1. hafnium(IV) oxide (HfO2) (Pca2_1, #29), point defect N_O, 4a site, nearest neighbours 3 Hf + 1 O, d_avg = 2.21 Å: r2SCAN with HSE06 band edges (remark: a further charge may be stable; a charge may not be stable; the carriers may be the host's own; this method missed its lab check) max. stable charge state q 5 e
2. Si0.5Ge0.5(100)-(2×1) slab with every dimer atom bonded to a single F, etch step (*Ge)2(*SiF)GeF + F(g) → (*Ge)(*SiF)GeF2 + *Ge• (F• breaking the Ge-Ge back bond), periodic surface cell, 1.22 nm² in area: RPBE//r2SCAN+rVV10 (remark: not checked against measurements; its electronic state is in doubt; one random arrangement of the alloy) reaction energy from the separated reactants to the product -2.88 eV